Q: What does r2SCAN give for PuPO<sub>4</sub> (P2<sub>1</sub>/c)?
A: The electron density of states mass is 18 m_e, the effective density of conduction states at 300 K is 1.9e+21 per cm³, the distance to the next conduction band of its spin is 0.00 eV, the distance to the conduction bottom of the other spin is 1.61 eV, the hole density of states mass is 25 m_e and the effective density of valence states at 300 K is 3.2e+21 per cm³.

Q: What does r2SCAN + spin-orbit coupling give for C<sub>16</sub>H<sub>12</sub>FIO<sub>2</sub>S (P-1)?
A: The valence spin splitting is 0.00 meV, the valence spin splitting coefficient α is 0.00 eV Å, the conduction spin splitting is 0.00 meV and the conduction spin splitting coefficient α is 0.00 eV Å.

Q: What does r2SCAN+rVV10 give for C6H8BrN3O2 (P21/c)?
A: The formation energy is -0.11 eV per atom.

Task: estimate the HSE06 result for gallium fluoride (GaF<sub>3</sub>) (Pnma).
Answer: computed least direct gap 7.71 eV and computed band gap with spin-orbit coupling 7.70 eV
Experimentally, GaF3 (R-3c) has a band gap of 9.8 eV. Experimentally, GaF3 (rhombohedral, R-3c) has a band gap of 9.6 eV.

Task: estimate the r2SCAN result for intermetallic Sr<sub>3</sub>In<sub>2</sub>Sn<sub>3</sub> (Cmcm).
Answer: reflectance (450 nm) 59 %, reflectance (550 nm) 56 %, reflectance (633 nm) 53 % and reflectance (650 nm) 52 %

Task: estimate the r2SCAN+rVV10 result for C<sub>15</sub>H<sub>13</sub>N<sub>3</sub>O<sub>3</sub> (P-1).
Answer: electrons per atom (filled shells, N 2p) 2.6 and band centre from the valence band top (filled shells, N 2p) -5.77 eV

Task: estimate the r2SCAN+rVV10 result for La<sub>4</sub>SiBiTe<sub>2</sub> (P2/m).
Answer: colour CIELAB (L*) 64, colour CIELAB (a*) -2, colour CIELAB (b*) -2 and colour CIELAB (C*) 3

Q: What does r2SCAN+rVV10 give for ordered In<sub>0.5</sub>Al<sub>0.5</sub>Se (C2/c)?
A: The volume is 26.1 Å³ per atom.